Computed values

[DFT-PBEsol] V2CrSi6 in C222: average volume per atom = 12.2 Å³/atom
[DFT-PBEsol] tetragonal Zn₂Ni₉Fe in P4/mmm, no. 123, under biaxial strain of -2% in the (001) plane: D(E) averaged from about 0.4 eV below to about 0.4 eV above EF = 1.061 states/eV per atom, spin polarization near the Fermi level = -30.25 %, highest spin moment of any atom = 2.599 μB, elastic strain energy = 6.746 meV per atom, mean biaxial stress (tension positive) = -5.306 GPa
[hybrid DFT (HSE06)] hexagonal In₃Cu₂Ti₃ in P-62m, no. 189: theoretical band-gap energy = 0.00 eV
[PET-OMat-S (machine-learned potential)] orthorhombic NbTi₃CN₂ in Imm2, no. 44: min. optical phonon freq. at Γ (imag. as negative) = 204.8 1/cm
[DFT (LDA)] monoclinic Cu₂AgPt in P2/m, no. 10 (remark: without LO-TO splitting): highest optical phonon frequency at Γ = 263 1/cm
[DFT (LDA)] Rb2SBr4 in I4/mmm, +1.5% shear strain between [100] and [001]: electron effective mass = 0.70 m_e
[AM05] tetragonal Sn₈GePb₇ in P-4, no. 81, at 0.5 gigapascals: D(E) averaged from about 0.4 eV below to about 0.4 eV above EF = 0.184 states/eV per atom
[r²SCAN+D3(BJ)] trigonal Ga₂Mg₂S₅ in P-3m1, no. 164, under biaxial strain of -1% in the (0001) plane: average volume per atom = 19.5 Å³/atom